DFT results

monoclinic Zn5Cu4Ba2 (C2/m) was studied in PBEsol, where its density of states within about 0.4 eV of the Fermi level equals 0.455 states/eV per atom.
Within r2SCAN, monoclinic LuY3Si4 (Cm) is found to have a density of states within about 0.4 eV of the Fermi level of 0.532 states/eV per atom, a shear modulus (Hill average) of 67.00 GPa, a Young's modulus (Hill average) of 161.4 GPa, a Poisson's ratio (Hill average) of 0.204, a longitudinal speed of sound in a polycrystal of 5.786 km/s and a transverse speed of sound in a polycrystal of 3.527 km/s.
As substituting for Te in tetragonal SnSTe (I4_1md) (1 out of 8) was studied in r2SCAN, where its density of states within about 0.4 eV of the Fermi level equals 0.297 states/eV per atom.
Within r2SCAN, monoclinic MoTaAs4 (P2/m) is found to have a density of states within about 0.4 eV of the Fermi level of 0.323 states/eV per atom.
Within r2SCAN, tetragonal InAu5Mn (P4/mmm) is found to have a density of states within about 0.4 eV of the Fermi level of 0.378 states/eV per atom, a spin polarisation near the Fermi level of -15.38 % and a largest spin moment on one atom of 4.463 μB.
A neutral Pd monovacancy (next to 4 Nb and 8 Pd) in tetragonal CuPd6Nb (P4/mmm) (32-atom host supercell) was studied in N12, where its density of states within about 0.4 eV of the Fermi level equals 0.717 states/eV per atom.
Au substituting for Ni in Cr3Ni (Pm-3n) (1 in 8) was studied in r2SCAN, where its density of states within about 0.4 eV of the Fermi level equals 1.297 states/eV per atom.
trigonal Ag2Ni3Co5 (P3m1) was studied in HSE06, where its density of states within about 0.4 eV of the Fermi level equals 0.268 states/eV per atom, its spin polarisation near the Fermi level equals -17.70 % and its largest spin moment on one atom equals 2.294 μB.